Y3PtPd2Sn3 intermetallic [No. 189], (10-10) facet, t_film = 6.4 Å | HSEsol | computed VBM–CBM gap 0.00 eV
Ag2Cr3TaS8 (silver chromium tantalum sulfide) [No. 10], neutral missing Cr atom (site 1 of 2), 28-atom cell, μi = μi(pure element) | SevenNet-0 (machine-learned potential) (remark: not the ground state) | defect formation enthalpy ΔHf 2.75 eV
MgSO4 [F-43m] | SCAN0 | strong optical absorption onset E_onset at 10 μm⁻¹ 10.98 eV | reflectance at 589 nm 1.999 % | real refractive index (589 nm) 1.329 | k (589 nm) 0.000 | real refractive index (193 nm) 1.383 | k (193 nm) 0.000; vs experimental value: MgSO4 (rhombic): refractive index 1.56 (at 589 nm)
BaY2O2 (barium yttrium oxide) [No. 139] | DFT (LDA) | average DOS within approximately ±0.2 eV of the Fermi level 0.681 states/eV per atom
La4PtAu3Ge8 (lanthanum platinum gold germanide) [No. 8] | DFT-r2SCAN (remark: doubtful) | average DOS within approximately ±0.4 eV of the Fermi level 0.320 states/eV per atom
SrRuPF [No. 129], (100) facet, t_film = 6.0 Å | HISS (remark: doubtful: it includes the strain energy of another functional's geometry) | specific surface energy 1.36 J m-2
Sc4IrCu2Zn intermetallic [No. 166], neutral missing Sc atom (14-fold site), 32-atom host supercell | r2SCAN+SOC | average DOS within approximately ±0.4 eV of the Fermi level 0.627 states/eV per atom
NiRe2O8 [P-3m1], neutral O vacancy (1-fold site), 33-atom cell | r2SCAN+rVV10 | mean radial shift ⟨Δr⟩ of the defect's first neighbours (negative if inward) 0.279 angstrom | maximum change in position of a host atom 0.279 angstrom